Calculated properties

Sr-Ta co-doped m-ZrO2 (P21/c), 3.12 cat% Sr and 6.25 cat% Ta, stress-free, one quasi-random Zr29Ta2SrO64 cell
functional: r²SCAN
remark: not checked against measurements
total energy relative to the ferroelectric orthorhombic phase (Pca21): -44.2 meV per formula unit